Calculated properties

* monoclinic La4PtAsTe2 (No. 10): r2SCAN+rVV10 (remark: metallic, and in good metals electrons carry most of the heat) ratio of bulk to shear moduli (K/G) 2.29, longitudinal sound velocity 3.71 km/s, shear-wave speed c_s 1.95 km/s, average elastic wave velocity v_m 2.18 km/s, Debye temp. 206 K, theoretical minimum κ_L 0.43 W m-1 K-1
* tetragonal Fr4Pb3Cl10 (No. 139): r2SCAN+rVV10 hull distance 8 meV per atom, theoretical density 4.92 g/cc, formation energy with SOC -1.799 eV/atom
* tetragonal LiSr2C3H (No. 127): r2SCAN electron DOS effective mass 1.8 m_0, N_c at 300 K 6.1e+19 cm⁻³, CB1–CB2 separation 0.00 eV, hole effective mass 0.43 m_0, valence-band density-of-states effective mass 0.53 m_0, 300 K effective density of valence-band states N_V 9.8e+18 cm⁻³
* C8H13Br2NO4 (P21): r2SCAN+rVV10 modulus of rigidity (G) 5.9 GPa, tensile modulus 15.3 GPa, Poisson's ratio 0.28, theoretical density 2.08 g/cc, hydrostatic bulk modulus 11.5 GPa, elastic anisotropy (universal index) 0.40
* CeGdH2Br4 (P-6m2): r2SCAN+rVV10 net magnetization 0.37 T
* orthorhombic Mg2HfIn4 (No. 65): r2SCAN ΔH_f -0.1 eV/atom
* tetragonal Sr2Co3RuGe4 (No. 115): r2SCAN atomic volume 18 Å³ per atom
* tetragonal La4YTe5 (No. 87): r2SCAN+rVV10 interband imaginary permittivity ε″ at 0.5 eV 13, interband imaginary permittivity ε″ at 0.75 eV 4.4, interband imaginary permittivity ε″ at 1 eV 3.0, interband imaginary permittivity ε″ at 1.25 eV 2.8, interband imaginary permittivity ε″ at 1.5 eV 2.9, interband imaginary permittivity ε″ at 2 eV 3.6
* monoclinic VIBr (No. 11): r2SCAN+U+rVV10 b-axis hole effective mass 3.9 m_0
* hexagonal Cs12O3Cl5 (No. 189): r2SCAN+rVV10 plasma energy ħω_p 0.61 eV, RMS Fermi velocity 2.07 ×10⁵ m/s, ρ·λ 423 ×10⁻¹⁶ Ω m², ω_p,min 0.58 eV, ω_p,max 0.67 eV, figure of merit ρλ along the optimal transport axis 253 ×10⁻¹⁶ Ω m²
* cubic HfZrRhCu (No. 216): r2SCAN ΔH_f -0.5 eV/atom
* Hf6NiTe2 (P-62m): r2SCAN reflectance dip wavelength 430 nm, reflectance at the dip minimum 45 %